{"formula": "K2Ca2IBr5", "sg": "P1", "xc": "PBEsol", "calculated Eg [eV]": 4.3}
{"formula": "Ga3AlP2As2", "sg": "Pmm2", "xc": "TASK", "calculated Eg [eV]": 2.1}
{"formula": "VTi2SiC4", "sg": "#156", "xc": "HSE12s", "calculated Eg [eV]": 0.0}
{"formula": "GaSCl", "sg": "#160", "xc": "DSH", "calculated Eg [eV]": 5.0}
{"formula": "C15 NbCr2", "sg": "Fd-3m", "case": "+1.5% biaxial strain in the (001) plane", "xc": "HSE06", "calculated Eg [eV]": 0.0}
{"formula": "LaCuSe2", "sg": "#12", "xc": "SCAN0", "calculated Eg [eV]": 3.1}
{"formula": "Ba2CN2F2", "sg": "P-3m1", "xc": "B1WC", "calculated Eg [eV]": 4.9}
{"formula": "B2 NiMn", "sg": "Pm-3m", "case": "+4.5% uniaxial strain along [111], other dimensions held", "xc": "WC", "calculated Eg [eV]": 0.0, "experimental value": "unstrained NiMn (L1_0, P4/mmm): band gap 0 eV (a metal, no gap)"}
{"formula": "Cs2CaTe2", "sg": "#72", "xc": "HSE06", "calculated Eg [eV]": 2.9}
{"formula": "InGa5Sb5As", "sg": "#156", "xc": "B3LYP", "calculated Eg [eV]": 0.5}
{"formula": "Ag2In2SeS3", "sg": "C2", "case": "+0.5% biaxial strain in the (001) plane", "xc": "GW (G₀W₀@PBE)", "calculated Eg [eV]": 1.0}
{"formula": "HfZr2NiRu2", "sg": "#107", "xc": "r²SCAN", "calculated Eg [eV]": 0.0}
{"formula": "Sc2SiGeSe6", "sg": "R3", "xc": "r2SCANh", "calculated Eg [eV]": 2.0}
{"formula": "ilmenite-type ZnMnO3", "xc": "DSH", "calculated Eg [eV]": 3.7}
{"formula": "SrScAgTe3", "sg": "#63", "xc": "PBEsol", "calculated Eg [eV]": 0.3}
{"formula": "ScInAl2N4", "sg": "#10", "xc": "PBEsol", "calculated Eg [eV]": 1.8}
{"formula": "BeInAlTeSe3", "sg": "#1", "case": "P = 3 GPa", "xc": "HSE06", "calculated Eg [eV]": 2.3}
{"formula": "In2SrF4", "sg": "I4/mmm", "xc": "LDA", "calculated Eg [eV]": 1.2}
{"formula": "Ti4AgAl3", "sg": "#139", "xc": "HISS", "calculated Eg [eV]": 0.0}
{"formula": "CuAu-ordered GaAlAs2", "case": "-2.25% equibiaxial strain in (100), other strain components zero", "xc": "HSE06", "calculated Eg [eV]": 1.8}
{"formula": "In3GaSe3S", "sg": "#160", "case": "+3% [1-100]/[0001] shear strain", "xc": "HSE06+D3(BJ)", "calculated Eg [eV]": 1.2}
{"formula": "In2Al4N3As3", "sg": "#156", "case": "cell parameters taken from Ga2Al4N3As3", "xc": "vdW-DF2", "calculated Eg [eV]": 0.0}
{"formula": "MnPbAl2", "sg": "#139", "case": "cell parameters taken from MnGaAl2", "xc": "HISS", "calculated Eg [eV]": 0.0}
{"formula": "NaAu2AlF6", "sg": "R-3", "xc": "r2SCAN+rVV10", "calculated Eg [eV]": 1.0}